DFT results

Formula  Symmetry  System  Method  Result
CdPbSSe  R3m  on the lattice of CdHgSSe  DFT (PBE)  avg. NN distance r_NN 2.602 Å; average nearest-neighbor distance at the 4-coordinate Pb site 2.816 Å
Pb3SrNb2O9  P-3m1  on the lattice of Ba3SrNb2O9  DFT (PBEsol)  avg. NN distance r_NN 2.105 Å; average first-shell bond length around the Pb site 2.846 Å
AuAgSn2  P3m1  on the lattice of AuCuSn2  DFT (PBE)  avg. NN distance r_NN 2.737 Å; average nearest-neighbor distance at the 8-coordinate Ag site 2.788 Å
Mg2STe  P3m1  +2.4% biaxial strain in (11-20), no Poisson relaxation  DFT (PBE)  avg. NN distance r_NN 2.590 Å; minimum first-shell coordination distance d_min of Te 2.772 Å; maximum first-shell bond length around tellurium 2.875 Å
zinc metavanadate  C2  +2.25% biaxial strain in (001), no Poisson relaxation  DFT (PBEsol)  avg. NN distance r_NN 1.741 Å; minimum first-shell coordination distance d_min of Zn 1.920 Å
NiAs-type PtSb  P63/mmc  on the lattice of MnSb  DFT (PBE)  avg. NN distance r_NN 2.745 Å; average nearest-neighbor distance at the 8-coordinate Pt site 2.759 Å
corundum-type indium oxide  R-3c  +2% biaxial strain in (0001), no Poisson relaxation  DFT (PBEsol)  avg. NN distance r_NN 2.162 Å; minimum first-shell coordination distance d_min of In 2.162 Å; maximum first-shell bond length around indium 2.283 Å
Sc2PbSnO6  R3  sheared by +4.5% between the [1-100] and [11-20] axes  DFT (PBEsol)  avg. NN distance r_NN 2.091 Å; minimum first-shell coordination distance d_min of Sc 2.024 Å; maximum first-shell bond length around scandium 2.264 Å
Hf2TiSiO8  I-4m2  +2.4% uniaxial strain along [110], other dimensions held  DFT (PBEsol)  avg. NN distance r_NN 1.788 Å; maximum first-shell bond length around hafnium 2.331 Å
CoNi2Pd  I-4m2  with the lattice vectors of CoNi2Cu  DFT (PBEsol)  avg. NN distance r_NN 2.449 Å; average nearest-neighbor distance at the 12-coordinate Pd site 2.467 Å
Cu6GeGa  Pmm2  with the lattice vectors of Cu6SnGa  DFT (PBEsol)  avg. NN distance r_NN 2.610 Å; average nearest-neighbor distance at the 12-coordinate Ge site 2.639 Å
Zr2Fe3Ge  P63/mmc  +3% uniaxial strain along [0001], other dimensions held  DFT (PBE)  avg. NN distance r_NN 2.624 Å; minimum first-shell coordination distance d_min of Fe 2.424 Å; maximum first-shell bond length around iron 3.019 Å
Ge4S2SeTe  Pm  +2% biaxial strain in (001), no Poisson relaxation  rev-vdW-DF2  avg. NN distance r_NN 2.503 Å; minimum first-shell coordination distance d_min of Te 2.746 Å
Nb2CN  Imm2  +1.5% biaxial strain in (001), no Poisson relaxation  DFT (PBE)  avg. NN distance r_NN 2.250 Å; minimum first-shell coordination distance d_min of C 2.266 Å; maximum first-shell bond length around carbon 2.290 Å
TaNbMo2  P2/m  +3.6% uniaxial strain along [100], other dimensions held  DFT (PBEsol)  avg. NN distance r_NN 2.752 Å; minimum first-shell coordination distance d_min of Ta 2.756 Å; maximum first-shell bond length around tantalum 2.902 Å
Cd6S2SeTe3  Cm  +2% biaxial strain in (001), no Poisson relaxation  DFT (LDA)  avg. NN distance r_NN 2.627 Å; minimum first-shell coordination distance d_min of S 2.526 Å; maximum first-shell bond length around sulfur 2.591 Å